Calculated properties

With ωB97M-V//ωB97X-D3(BJ), we obtain for gaseous MoH (name: molybdenum monohydride) (remark: a ground state's spin is unsure) a Mo 5s character of the added electron's orbital in the geometry-optimised anion of 72 %, a H 1s character of the added electron's orbital in the geometry-optimised anion of 6 %, a fraction of the relaxed anion's excess-electron orbital outside the occupied free-atom shells of 18 % and a root-mean-square radius of the excess electron's orbital at the optimized anion geometry of 3.0 angstrom.